Simulation summary

[r2SCAN meta-GGA] CaPb(BO3)2 (space group No. 148): density = 5.20 g/cm³, energy relative to competing phases = -14 meV atom⁻¹, E_coh = 5.76 eV/atom